Calculated properties

When substitutional S on the Sb site (site 3 of 6) in Ga7AsSb6 [Cm] (1 of 18 replaced) is calculated with r²SCAN+rVV10 (remark: doubtful: it includes the strain energy of another functional's geometry), the substitution energy is 0.0 eV.

We ran LDA on ordered Ta0.5Nb0.5 (110) [Pm-3m] (13.9 Å slab) and found that its D(E) averaged from about 0.2 eV below to about 0.2 eV above E_F is 1.306 states/eV per atom.

When tetragonal silver gallium sulfide (110) (10.0 Å slab) is calculated with r²SCAN (remark: doubtful: it includes the strain energy of another functional's geometry), the surface energy σ is 0.4 J/m².

When RuNiAl2 [P4/mmm] (under -3% of biaxial strain in the (001) plane) is calculated with PBEsol, the length of lattice vector a is 2.882 Å and the unit-cell parameter c is 5.823 Å.

When a neutral Al vacancy in InGaAlP3 [Cm] (36 atoms/cell) is calculated with PBE (remark: doubtful: the moment doesn't fit the electron count, so bands are partly filled on this k-mesh), the M_tot per cell is 1.127 μB and the maximum local spin moment is 0.109 μB.

We ran PBE on HgMg5S4Se2 [Cm] and found that its heat of formation is -1.2 eV/atom.

When the (010) surface plane of Ag2O3 (silver(III) oxide) [Fdd2] (9.7 Å slab) is calculated with PBE, the conduction band minimum below the vacuum level is 6.4 eV.

When a neutral As antisite on the Ga site (site 3 of 5) in In2Ga5As7 [P1] (28 atoms/cell) is calculated with LDA (remark: doubtful), the M_tot per cell is 0.000 μB.

We ran PBE on Ge23AsSi8 [P3m1] (remark: doubtful) and found that its maximum local spin moment is 0.006 μB.

When substitutional I on the Se site in pyrite-type zinc diselenide (1 of 16 replaced) is calculated with PBEsol, the length of lattice vector a is 6.286 Å, the ⟨d_NN⟩ (dopant site, 4-fold coordination) is 2.792 Å and the lattice volume change on a per-atom basis is 2.568 %.

When the (111) surface of Al3Ag [Pm-3m] (14.1 Å film) is calculated with RPBE (remark: doubtful: it includes the strain energy of another functional's geometry), the surface energy σ is 0.5 J/m².

We ran PBE on TaW [Cmmm] (remark: doubtful: it includes the strain energy of another functional's geometry) and found that its heat of formation is -0.1 eV/atom.